Calculated properties

| crystal | space group | system | method | remark | formation energy from the elements [eV/atom] | expt. |
|---|---|---|---|---|---|---|
| BiSbTe3 | R3m, no. 160 | - | r²SCAN+D3(BJ) | doubtful: it includes the strain energy of another functional's geometry | -0.19 | - |
| CuSnS2 | P4mm | - | DFT (LDA) | - | -0.25 | - |
| LuCo4Sn2 | P42/mnm | - | DFT-PBE | - | -0.07 | - |
| InGa5Sc2N8 | P-42m, no. 111 | - | DFT-r2SCAN | - | -0.82 | - |
| Nb2SiAs | P63/mmc | - | MACE-MPA-0 (machine-learned potential) | - | -0.46 | - |
| Fe5Co3Pt2 | P4/mmm, no. 123 | - | WC | doubtful: it includes the strain energy of another functional's geometry | -0.07 | - |
| VMn | Pm-3m, no. 221 | - | DFT-r2SCAN | doubtful: it includes the strain energy of another functional's geometry | -0.16 | - |
| GaSe | F-43m, no. 216 | - | PBE+D3(BJ) | - | -0.18 | GaSe (phase not stated): formation enthalpy -161.2 kJ/mol |
| Sr2CaTi2O7 | I4mm, no. 107 | - | MACE-MPA-0+D3(BJ) (machine-learned potential) | - | -3.33 | - |
| GaAl3O6 | R32 | R32 order with 38% unlike pairs | PBE+D3 | doubtful: it includes the strain energy of another functional's geometry | -2.77 | - |
| LuNbO4 | Cmmm, no. 65 | - | DFT-PBE | - | -3.12 | - |
| NbMoN2 | P-3m1 | - | DFT (LDA) | - | -1.35 | - |
| Zn5S2SeTe2 | I-4m2, no. 119 | - | DFT-PBE | - | -0.60 | - |
| Co3Ni4Sn4 | P3m1, no. 156 | - | DFT-PBEsol | - | -0.08 | - |
| HfTeS2 | - | two-dimensional crystal | DFT-PBE | - | -1.04 | - |
| MoReSe4 | P-6m2, no. 187 | - | DFT (LDA) | doubtful: it includes the strain energy of another functional's geometry | -0.40 | - |
| CdGa4As4S | R3m | - | PET-OMat-S (machine-learned potential) | - | -0.39 | - |
| CsRb4 | C2/m | - | PET-OMAD-S (machine-learned potential) | - | 0.00 | - |
| Zr4InAlC2 | P-6m2, no. 187 | - | DFT-PBE | - | -0.73 | - |
| ZrMoS4 | P2/m | - | optB88-vdW | doubtful: it includes the strain energy of another functional's geometry | -1.30 | - |
| Mg6S3Te2Se | P31m | - | revPBE+D3 | - | -1.28 | - |
| Co2NiCu3 | P-3m1, no. 164 | - | DFT-PBE | - | 0.05 | - |
| SnGeSe4 | P-3m1, no. 164 | - | DFT (LDA) | - | -0.21 | - |
| InLi7O4 | Pmmm, no. 47 | - | DFT-PBE | doubtful: it includes the strain energy of another functional's geometry | -1.43 | - |